Simulation summary

## tin selenide in #87, Bi atom occupying a Sn lattice site, 1 in every 12 substituted
TPSS results
remark: doubtful: it includes the strain energy of another functional's geometry
substitution energy: 1.02 eV

## silica in #182, Pt atom occupying a Si lattice site, 1 in every 12 substituted
SCAN+rVV10 results
remark: doubtful: it includes the strain energy of another functional's geometry
substitution energy: 11.67 eV

## zirconium niobium nitride Zr₃NbN₄ in #166, Mo atom occupying a Nb lattice site, 1 in every 4 substituted
PBEsol results
substitution energy: 1.70 eV

## barium lead tantalum oxide BaPbTa₂O₆ in #65, S atom occupying an O lattice site (6-fold site), 1 in every 18 substituted
PBEsol results
substitution energy: 4.02 eV

## In3Ga3PAs5 in Pm, Sn substituting for In (next to 2 As and 2 P), 1 in 6
r²SCAN results
remark: doubtful
substitution energy: 1.33 eV

## RbC₂N₂I₃ in #59, Te atom occupying an I lattice site (1-fold site), 1 in every 12 substituted
r2SCAN+rVV10 results
remark: doubtful: it includes the strain energy of another functional's geometry
substitution energy: 1.24 eV

## BiIn3Se6 in P21/m, Hf substituting for Bi, 1 in 4
rVV10 results
substitution energy: -2.13 eV

## palladium telluride Pd₂₀Te₇ in #148, I atom occupying a Te lattice site (12-fold site), 1 in every 14 substituted
LDA results
remark: doubtful: it includes the strain energy of another functional's geometry
substitution energy: 0.94 eV